Calculated properties

tetragonal FePt5 (110) [P4/mmm], 7.7 Å thick film | HSE (remark: doubtful: it includes the strain energy of another functional's geometry) | γ_surf: 2.0 J/m2
tetragonal Sc2RuSn (110) [P4/mmm], 9.1 Å thick film | SCAN+rVV10 (remark: doubtful: it includes the strain energy of another functional's geometry) | γ_surf: 1.7 J/m2
orthorhombic rubidium pentafluoroantimonate (001) [Cmcm], 13.6 Å thick film | r2SCAN+D4 (remark: doubtful: it includes the strain energy of another functional's geometry) | γ_surf: 0.3 J/m2
B2 RhGa [Pm-3m], (110) surface, 8.5 Å film | MACE-MPA-0 (machine-learned potential) | γ_surf: 1.2 J/m2
monoclinic La4Bi2AsN2 (010) [C2/m], 6.2 Å thick film | r²SCAN | γ_surf: 0.8 J/m2
hexagonal Cr4GeC2As (11-20) [P-6m2], 7.3 Å thick film | GGA-PBEsol | γ_surf: 2.3 J/m2
Hf2ZrCN2 [Immm], (001) surface, 9.7 Å film | HSE (remark: doubtful: it includes the strain energy of another functional's geometry) | γ_surf: 2.9 J/m2
monoclinic ordered PbS0.5Se0.25Te0.25 (100) [C2/m], 14.0 Å thick film | r²SCAN | γ_surf: 0.4 J/m2
tetragonal NbNi2Si2 (100) [I4/mmm], 5.4 Å thick film | HISS (remark: doubtful: it includes the strain energy of another functional's geometry) | γ_surf: 2.7 J/m2
hexagonal LuCuAl (10-10) [P-62m], 6.0 Å thick film | r2SCAN+SOC (remark: doubtful: it includes the strain energy of another functional's geometry) | γ_surf: 1.8 J/m2
cubic NaSrAs (110) [F-43m], 10.1 Å thick film | optB88-vdW (remark: doubtful: it includes the strain energy of another functional's geometry) | γ_surf: 0.6 J/m2
tetragonal Pt8Sn (001) [I4/mmm], 4.0 Å thick film | HSE12s (remark: doubtful: it includes the strain energy of another functional's geometry) | γ_surf: 1.9 J/m2
ScRh4 [I4/m], (110) surface, 8.6 Å film | GGA-PBEsol | γ_surf: 2.9 J/m2
kotulskite (palladium monotelluride) [P6_3/mmc], (10-10)-oriented surface, 3.6 Å thick film | HSE (remark: doubtful: it includes the strain energy of another functional's geometry) | γ_surf: 0.3 J/m2
trigonal Ru4RhNi (11-20) [P3m1], 4.0 Å thick film | PET-OMat-S (machine-learned potential) | γ_surf: 2.8 J/m2
tetragonal Ti6CN2 (001) [P4_2/mnm], 9.1 Å thick film | PET-MAD-S 1.6 (machine-learned potential) | γ_surf: 2.9 J/m2
HfVAu4 [P4/mmm], (110) surface, 9.8 Å film | DFT-LDA (remark: doubtful: it includes the strain energy of another functional's geometry) | γ_surf: 1.6 J/m2
tetragonal Mg3AuAg2 (101) [P4/mmm], 9.3 Å thick film | DFT-LDA (remark: doubtful: it includes the strain energy of another functional's geometry) | γ_surf: 1.5 J/m2
tetragonal PdTl2 (101) [I4/mcm], 10.9 Å thick film | GGA-PBEsol | γ_surf: 0.6 J/m2
monoclinic Ca2AlF8 (100) [C2/m], 8.8 Å thick film | r²SCAN | γ_surf: 0.7 J/m2
cubic MgMnRhPt (110) [F-43m], 4.3 Å thick film | GGA-PBEsol | γ_surf: 1.7 J/m2
orthorhombic ZrPdSb (001) [Pnma], 7.9 Å thick film | HSE (remark: doubtful: it includes the strain energy of another functional's geometry) | γ_surf: 1.7 J/m2
monoclinic Ca2HfPbO6 (010) [P2_1/c], 11.6 Å thick film | MACE-MPA-0 (machine-learned potential) | γ_surf: 1.1 J/m2
rhombohedral Ti4C3Bi (11-20) [R-3m], 7.9 Å thick film | r2SCAN+SOC | γ_surf: 2.2 J/m2